When a near-interface oxygen interstitial in a-Al₂O₃/bixbyite-In₂O₃(001) (0.4 Å into the amorphous Al2O3 from interface 2, bonded to 2 Al + 1 In at charge +2, bonded to 4 Al at charge -2) is calculated with DFT-HSE06 (remark: one site in one model; the defect moves or rebonds away from this site; its depth differs with its charge; this method missed its lab check), the isotropic part of the 17O hyperfine tensor at the atom with the largest spin, charge state +1 is -46.9 MHz. We ran DFT-HSE06 on extra O atom at an interstitial site near the amorphous La₂O₃/amorphous SiO₂ interface (2.7 Å into the amorphous La2O3 from interface 1, bonded to 2 La + 1 O at charge 0, bonded to 3 La + 1 Si at charge -2) (remark: one site in one model; this method missed its lab check) and found that its isotropic part of the 17O hyperfine tensor at the atom with the largest spin, charge state -1 is -46.2 MHz. When Hf on Si's site near the interface of orthorhombic Hf0.5Zr0.5O2(100) on amorphous SiO2 (1.0 Å into the amorphous SiO2 from interface 2, at a site bonded to 5 O) is calculated with DFT-HSE06 (remark: one site in one model; this method missed its lab check), the isotropic part of the 17O hyperfine tensor at the atom with the largest spin, charge state +1 is -43.8 MHz. We ran DFT-HSE06 on Mg on Hf's site near the interface of monoclinic HfO2(001) on amorphous SiO2 (1.2 Å into the monoclinic HfO2 from interface 2, at a site bonded to 7 O) (remark: one site in one model; this method missed its lab check) and found that its isotropic part of the 17O hyperfine tensor at the atom with the largest spin, charge state -1 is -46.2 MHz. When Zn on Hf's site near the interface of amorphous HfO2 on amorphous InGaZnO4 (1.3 Å into the amorphous HfO2 from interface 2, at a site bonded to 6 O) is calculated with DFT-HSE06 (remark: one site in one model; this method missed its lab check), the isotropic part of the 17O hyperfine tensor at the atom with the largest spin, charge state +1 is -66.3 MHz. When a •N≡Ga3 dangling bond with the N replaced by S, near the interface of SiO₂ on polar-face Al₀.₂₅Ga₀.₇₅N (1.1 Å into the Al0.25Ga0.75N from interface 2, the N face, (000-1), of Al0.25Ga0.75N against SiO2) is calculated with DFT-HSE06 (remark: one site in one model; this method missed its lab check), the isotropic part of the 17O hyperfine tensor at the atom with the largest spin, charge state +1 is -79.0 MHz. We ran DFT-HSE06 on extra O atom at an interstitial site near the amorphous HfO₂/amorphous Al₂O₃ interface (5.8 Å into the amorphous HfO2 from interface 1, bonded to 3 Hf + 1 O at charge +2, bonded to 4 Hf at charge -2) (remark: one site in one model; the defect moves or rebonds away from this site; its depth differs with its charge; this method missed its lab check) and found that its isotropic part of the 17O hyperfine tensor at the atom with the largest spin, charge state -1 is -74.2 MHz.